First-principles data

We ran GGA-PBEsol on RhPt2Sn in P4/mmm (+2.4% uniaxial strain along [110]) and found that its lowest ω_opt(Γ) (< 0 if imaginary) is 99.18 cm⁻¹.
When Zn₃CaSeTe₃ in R3m ((0001) biaxial strain, ε = +0.8%) is calculated with r²SCAN, the lowest ω_opt(Γ) (< 0 if imaginary) is 22.19 cm⁻¹, the direction-averaged optical dielectric constant is 6.552 and the polarization-averaged long-wavelength refractive index is 2.560.
We ran GGA-PBEsol on Mo₃W in Immm (constrained to the TiMo₃ lattice) and found that its lowest ω_opt(Γ) (< 0 if imaginary) is 139.9 cm⁻¹, its λep is 0.378 and its electronic mean free path at room temperature is 13.97 nm.
When Al₃B₄N₇ in R3m is calculated with r²SCAN, the lowest ω_opt(Γ) (< 0 if imaginary) is 118.1 cm⁻¹, the mean κ_lat (T = 300 K) is 40.62 W/(m K), the κ_lat ⊥ c at room temperature is 40.80 W/(m K), the κL along the c axis at room temperature is 40.25 W/(m K) and the average lattice thermal conductivity of the isotopically pure crystal at room temperature is 41.46 W/(m K).
We ran HISS on B4N2PAs in P3m1 (at 3 GPa) and found that its lowest ω_opt(Γ) (< 0 if imaginary) is 145.0 cm⁻¹.
When W₅Sc in Cmmm is calculated with HSE, the lowest ω_opt(Γ) (< 0 if imaginary) is 142.3 cm⁻¹.
We ran MACE-MPA-0 (machine-learned potential) on MgCd2Hg2Se5 in I-4m2 and found that its lowest ω_opt(Γ) (< 0 if imaginary) is 17.50 cm⁻¹.
When B₄NAs₃ in Pmm2 is calculated with PET-OMat-S (machine-learned potential), the lowest ω_opt(Γ) (< 0 if imaginary) is -276.8 cm⁻¹.
We ran r²SCAN on Sn₂CdBaSe₄ in C2/m and found that its lowest ω_opt(Γ) (< 0 if imaginary) is 35.68 cm⁻¹.
We ran r²SCAN on Cu₂LiCsBr₄ in I222 (+0.5% [100] uniaxial strain) and found that its lowest ω_opt(Γ) (< 0 if imaginary) is 14.70 cm⁻¹, its direction-averaged optical dielectric constant is 3.014 and its polarization-averaged long-wavelength refractive index is 1.736.
When Zn₃MgSe₃Te in Amm2 ((001) biaxial strain, ε = -3%) is calculated with GGA-PBEsol, the lowest ω_opt(Γ) (< 0 if imaginary) is 42.11 cm⁻¹.
We ran MACE-MPA-0 (machine-learned potential) on Mg5S3Te2 in I-4m2 and found that its lowest ω_opt(Γ) (< 0 if imaginary) is 40.84 cm⁻¹.